Compound, Case, Theory, Remark, Result
the reaction H2O2* → OOH* + H* on Rh(111) precovered with 9.9 CO per nm², 1.01 nm² cell, r2SCAN+rVV10//rev-vdW-DF2, the same calculation in rev-vdW-DF2 missed its lab check on clean surfaces' barriers; the slab's lower magnetic state isn't used, activation energy (Ea) relative to the adsorbed reactant state 1.02 eV; TS energy vs. gas-phase reactant 0.07 eV
reaction HI* → H* + I* on Ru(0001) precovered with 1.3 PhEt per nm², "1.59 nm² cell, PhEt: ethylbenzene", r2SCAN+rVV10//rev-vdW-DF2, the same calculation in rev-vdW-DF2 missed its lab check on clean surfaces' barriers, "activation energy (Ea) relative to the adsorbed reactant state 0.20 eV; Ea of the reverse step, with the products adsorbed apart as the reference 2.64 eV"
CH3OH* → CH3* + OH* on Mo(321) precovered with 6.3 I atoms/nm², cell cross-section 1.11 nm^2, RPBE//rev-vdW-DF2, a structure isn't fully relaxed; the program warned about an electronic state, "activation energy (Ea) relative to the adsorbed reactant state 1.50 eV; Ea of the reverse step, with the products adsorbed apart as the reference 2.57 eV; TS energy vs. gas-phase reactant 1.50 eV; transition-state energy relative to that on the clean surface, both referenced to the gas phase 1.21 eV"
AlH(CH3)Cl(a) → AlHCl(a) + CH3(a) at the Al-terminated NiAl(100) surface, -, r2SCAN+rVV10//rev-vdW-DF2, the same calculation in rev-vdW-DF2 missed its lab check, activation energy (Ea) relative to the adsorbed reactant state 0.50 eV; TS energy vs. gas-phase reactant -2.28 eV
the reaction C2H5* → C2H4* + H* on Al/Cu-terminated η2-CuAl(001) (axes b < c < a), -, RPBE//rev-vdW-DF2, -, activation energy (Ea) relative to the adsorbed reactant state 1.49 eV
dissociation of adsorbed CH3CH2I into adsorbed C2H5 and I on F-precovered Ir(111) (11.6 F atoms per nm²), cell cross-section 1.03 nm^2, r2SCAN+rVV10//rev-vdW-DF2, the same calculation in rev-vdW-DF2 missed its lab check on clean surfaces' barriers, "activation energy (Ea) relative to the adsorbed reactant state 0.43 eV; Ea of the reverse step, with the products adsorbed apart as the reference 1.86 eV; transition-state energy relative to that on the clean surface, both referenced to the gas phase -1.10 eV"
the reaction SiCl4* → SiCl3* + Cl* on Si-terminated tetragonal MoSi2(112) precovered with 5.6 I per nm², 1.24 nm² cell, RPBE//rev-vdW-DF2, "the surface itself rearranges; the barrier may be too high, as the path starts above the reactants' lowest state; the layer rearranges into a higher form than its reference, and a lower one may exist; the search may have missed a lower arrangement of the layer; the reactant is unbound in this method, so this means little", activation energy (Ea) relative to the adsorbed reactant state 3.73 eV
reaction AlCpI2* → AlI2* + (Cp)* on Al-terminated Ni2Al3(10-11), -, optB88-vdW//rev-vdW-DF2, "the same calculation in rev-vdW-DF2 missed its lab check; an adsorbate's ring lies on the surface, and has nearly left its metal", activation energy (Ea) relative to the adsorbed reactant state 0.62 eV
surface reaction Ti(CH3)Cl3* → TiCl3* + CH3* over Si-terminated C54-phase TiSi2(111) pre-covered by 5.9 I atoms per square nanometre, cell cross-section 1.36 nm^2, RPBE//rev-vdW-DF2, "an adsorbed state may be short-lived; the layer has a lower arrangement that the search missed; only an estimate, as no saddle converged; the reactant is unbound in this method, so this means little", activation energy (Ea) relative to the adsorbed reactant state 0.77 eV
reaction Si2Cl6* → 2 SiCl3* on Si-terminated CoSi2(111) precovered with 2.7 (EtCp) per nm², cell cross-section 1.49 nm^2, optB88-vdW//rev-vdW-DF2, "the same calculation in rev-vdW-DF2 missed its lab check on clean surfaces' barriers; only an estimate, as no saddle converged", activation energy (Ea) relative to the adsorbed reactant state 2.55 eV; TS energy vs. gas-phase reactant 1.93 eV
reaction C2H2* → 2 CH* on Sc/Si-terminated ScSi(010) (axes c < a < b), -, rev-vdW-DF2, this method missed its lab check, activation energy (Ea) relative to the adsorbed reactant state 1.36 eV; TS energy vs. gas-phase reactant -0.73 eV
the reaction CoH(PF3)4* → CoH(PF3)3* + PF3* on Co/Si-terminated CoSi(100) precovered with 20.5 Co per nm², 1.56 nm² cell, optB88-vdW//rev-vdW-DF2, "the same calculation in rev-vdW-DF2 missed its lab check on clean surfaces' barriers; it may split as it lands; the path may rise further; only an estimate, as no saddle converged; further bonds break past the saddle", activation energy (Ea) relative to the adsorbed reactant state 0.38 eV
reaction Cu(hfac)(cod)* → Cu(cyclo[CCH2CH2CHCHCH2CH2CH])(hfac)* + H* on Al/Cu-terminated θ-CuAl2(101), "cod: 1,5-cyclooctadiene, hfac: hexafluoroacetylacetonate", optB88-vdW//rev-vdW-DF2, the same calculation in rev-vdW-DF2 missed its lab check; the surface itself rearranges; it probably has a faster way to split, activation energy (Ea) relative to the adsorbed reactant state 1.53 eV; TS energy vs. gas-phase reactant -1.16 eV
the reaction SiHCH3* → SiCH3* + H* on Si-terminated Mo5Si3(110), -, RPBE//rev-vdW-DF2, -, activation energy (Ea) relative to the adsorbed reactant state 0.16 eV
reaction HfCpNCl2* → HfCpCl2* + N* on Hf/N-terminated HfN(100), -, rev-vdW-DF2, this method missed its lab check; the saddle has no imaginary mode on a rigid slab, activation energy (Ea) relative to the adsorbed reactant state 1.98 eV
the reaction CCHCHCHCCC* → CCHCHCHC* + C2* on Al/Ru-terminated RuAl(110), -, rev-vdW-DF2, this method missed its lab check, activation energy (Ea) relative to the adsorbed reactant state 0.66 eV